First-principles data

N12 run on CaMg2Ag2 (I4/mmm, No. 139) finished: volume per atom = 23.0 Å3/atom